First-principles data

Calculations on LaY2Cu3O6 (space group C2/m, No. 12) with M06-SX (remark: doubtful: it includes the strain energy of another functional's geometry) yield a mixing enthalpy with respect to R-3m YCuO2 and R-3m LaCuO2 of 9.552 meV per atom.